Computed values

When the reaction Ni(Me-amd)* + H* → Ni* + HMe-amd* on Al-terminated NiAl(100) (HMe-amd: N,N'-dimethylacetamidine, Me-amd: N,N'-dimethylacetamidinate) is calculated with harmonic transition-state theory on RPBE//rev-vdW-DF2, the log10 of the forward rate constant in s⁻¹ at 200 °C, per site at unit coverages is -3.1, the log10 of the forward rate constant in s⁻¹ at 300 °C, per site at unit coverages is -0.3, the log10 of the forward rate constant in s⁻¹ at 400 °C, per site at unit coverages is 1.7 and the log10 of the reverse rate constant in s⁻¹ at 300 °C, per site at unit coverages is 0.5. When the surface reaction CF3C(O)CO_ads → CC(CF3)O_ads + O_ads on single-crystal Ir(100) is calculated with harmonic transition-state theory on optB88-vdW//rev-vdW-DF2 (remark: the same calculation in rev-vdW-DF2 missed its lab check on barriers), the log10 k_f(200 °C) in s⁻¹ is 2.9, the log10 k_f(300 °C) in s⁻¹ is 4.6, the log10 k_f(400 °C) in s⁻¹ is 5.8 and the log10 of the reverse rate constant in s⁻¹ at 300 °C, per site at unit coverages is 4.8. When CHNH2* → CNH2* + H* over the clean Al-terminated D023-ZrAl3(110) surface is calculated with harmonic transition-state theory on optB88-vdW//rev-vdW-DF2 (remark: the same calculation in rev-vdW-DF2 missed its lab check on barriers), the log10 k_f(200 °C) in s⁻¹ is 4.9, the log10 k_f(300 °C) in s⁻¹ is 6.3, the log10 k_f(400 °C) in s⁻¹ is 7.4 and the log10 of the reverse rate constant in s⁻¹ at 300 °C, per site at unit coverages is 6.1. When the reaction SiH3CH3* → SiH2CH3* + H* on Si-terminated tetragonal MoSi2(112) precovered with 2.4 (CH3)3CN per nm² (1.65 nm² cell) is calculated with harmonic transition-state theory on r2SCAN+rVV10//rev-vdW-DF2 (remark: the same calculation in rev-vdW-DF2 missed its lab check on clean surfaces' barriers), the log10 k_f(200 °C) in s⁻¹ is -1.0, the log10 k_f(300 °C) in s⁻¹ is 1.0, the log10 k_f(400 °C) in s⁻¹ is 2.4, the log10 of the reverse rate constant in s⁻¹ at 300 °C, per site at unit coverages is -4.0 and the common logarithm of the reaction probability per surface collision from the gas phase at 300 °C, layer blocking not included is -11.7.